Crystal	Space group	System	Functional	Result
Ti3ScN4	Pm-3m, No. 221	on the lattice of ScHf3N4	DFT (PBEsol)	electronic DOS in a window of about ±0.2 eV centered on the Fermi energy 0.492 states/eV per atom
Ga4V2Zr	I4/mmm, No. 139	-	SG4	electronic DOS in a window of about ±0.2 eV centered on the Fermi energy 0.356 states/eV per atom
Ag3CrSe4	P-43m, No. 215	-	DFT-LDA	electronic DOS in a window of about ±0.2 eV centered on the Fermi energy 0.869 states/eV per atom; highest spin magnetic moment among all atomic sites 0.000 μB
SrCa2Ga4	Immm	-	hybrid DFT (HSE06)	electronic DOS in a window of about ±0.2 eV centered on the Fermi energy 0.434 states/eV per atom
SnGe3C2	P3m1, No. 156	at 5 GPa	SOGGA	electronic DOS in a window of about ±0.2 eV centered on the Fermi energy 0.210 states/eV per atom
LaMgGe2	P4/mmm, No. 123	-	DFT (r2SCAN)	electronic DOS in a window of about ±0.2 eV centered on the Fermi energy 0.454 states/eV per atom; mean carrier speed at the Fermi energy 7.344 10⁵ m/s
linzhiite (iron disilicide)	-	+1% uniaxial strain along [001]	hybrid DFT (HSE06)	electronic DOS in a window of about ±0.2 eV centered on the Fermi energy 0.307 states/eV per atom; mean carrier speed at the Fermi energy 3.051 10⁵ m/s; elastic strain energy 1.699 meV/atom; axial stress under uniaxial loading (tensile positive) 4.749 GPa
SnInNi	I4/mmm, No. 139	-	hybrid DFT (HSE06)	electronic DOS in a window of about ±0.2 eV centered on the Fermi energy 0.270 states/eV per atom; G_H 45.90 GPa; Young's modulus (Voigt–Reuss–Hill average) 117.7 GPa; second-order elastic constant C11 144.2 GPa; second-order elastic constant C12 62.34 GPa; second-order elastic constant C13 47.90 GPa